Simulation summary

With DFT (r2SCAN), we obtain for SrY$_2$Ru in No. 123 a minimum Y–Ru interatomic distance of 2.94 Å and a d$_{NN}$(Sr–Sr) of 3.47 Å. Calculations on Ca$_3$Mg$_7$Zn$_2$ in No. 166 with DFT (r2SCAN) yield a minimum Mg–Zn interatomic distance of 2.79 Å, a d$_{NN}$(Mg–Mg) of 3.04 Å, a minimum Ca–Zn interatomic distance of 3.52 Å and a minimum Ca–Mg interatomic distance of 3.58 Å. With DFT (r2SCAN), we obtain for Sr$_2$MgAg$_3$ in No. 8 a minimum Mg–Ag interatomic distance of 2.81 Å, a d$_{NN}$(Ag–Ag) of 2.85 Å and a minimum Sr–Ag interatomic distance of 3.33 Å. Calculations on LiSbSiO$_5$ in No. 15 with DFT (r2SCAN) yield a minimum Si–O interatomic distance of 1.62 Å, a minimum Li–O interatomic distance of 1.89 Å and a minimum Sb–O interatomic distance of 1.94 Å. With DFT (r2SCAN), we obtain for La$_3$Ni$_2$Cu$_2$Si$_4$ in No. 71 a minimum Cu–Si interatomic distance of 2.37 Å, a minimum Ni–Si interatomic distance of 2.37 Å, a minimum La–Ni interatomic distance of 3.08 Å and a minimum La–Cu interatomic distance of 3.17 Å. With r2SCAN+U+rVV10, we obtain for K$_3$TiCl$_6$ in No. 14 a minimum Ti–Cl interatomic distance of 2.38 Å and a minimum K–Cl interatomic distance of 2.98 Å. Calculations on ScMg$_5$ in No. 65 with DFT (r2SCAN) yield a d$_{NN}$(Mg–Mg) of 3.05 Å and a minimum Sc–Mg interatomic distance of 3.11 Å. With DFT (r2SCAN), we obtain for K$_6$Be$_4$O(CO$_3$)$_6$ in No. 148 a minimum C–O interatomic distance of 1.25 Å, a minimum Be–O interatomic distance of 1.62 Å and a minimum K–O interatomic distance of 2.62 Å. Calculations on TiSbPoO$_6$ in No. 149 with DFT (r2SCAN) yield a minimum Ti–O interatomic distance of 2.00 Å, a minimum Sb–O interatomic distance of 2.04 Å and a minimum Po–O interatomic distance of 2.29 Å. Calculations on C2H7NaO4S2 in Pna21 with r2SCAN+rVV10 yield a minimum H–O interatomic distance of 0.97 Å, a minimum H–C interatomic distance of 1.09 Å, a minimum H–S interatomic distance of 1.35 Å, a minimum O–S interatomic distance of 1.46 Å and a minimum Na–O interatomic distance of 2.28 Å. Calculations on CaLaSi in No. 62 with DFT (r2SCAN) yield a minimum Ca–Si interatomic distance of 3.02 Å and a minimum La–Si interatomic distance of 3.29 Å. Calculations on Mg$_2$InN in No. 194 with DFT (r2SCAN) yield a minimum Mg–N interatomic distance of 2.12 Å and a d$_{NN}$(In–In) of 3.21 Å. Calculations on Ca$_3$Au in No. 63 with DFT (r2SCAN) yield a minimum Ca–Au interatomic distance of 3.04 Å. With DFT (r2SCAN), we obtain for La2MgSnO6 in R-3 a minimum Sn–O interatomic distance of 2.05 Å, a minimum Mg–O interatomic distance of 2.07 Å and a minimum La–O interatomic distance of 2.38 Å. With DFT (r2SCAN), we obtain for Sc$_2$ON in No. 15 a minimum Sc–N interatomic distance of 2.19 Å and a minimum Sc–O interatomic distance of 2.24 Å. With DFT (r2SCAN), we obtain for ScRhSn$_4$ in No. 140 a minimum Rh–Sn interatomic distance of 2.80 Å and a minimum Sc–Sn interatomic distance of 3.02 Å.